Calculated properties

According to SCAN, a (001)-oriented surface of CsI3 in Pnma (slab thickness = 15.7 Å) has a conduction band minimum below the vacuum level of 4.18 eV.
According to PBE0@PBE, a (110)-oriented surface of SiO2 in I-4 (slab thickness = 6.3 Å) has a conduction band minimum below the vacuum level of 3.85 eV. In experiments on SiO2 (amorphous), the electron affinity is 0.9 eV (298 K).